First-principles data

Task: estimate the DFT (r2SCAN) result for the (210) facet of LiAlO₂ (lithium aluminate) [P4₁2₁2, no. 92].
Answer: γ_surf 1.66 J/m2